First-principles data

DFT (LDA) predicts that ZrTaN₂ (P-6m2, no. 187) (uniaxial strain ∥ [11-20]: -2.25%) has a volume of 10.8 Å³ per atom.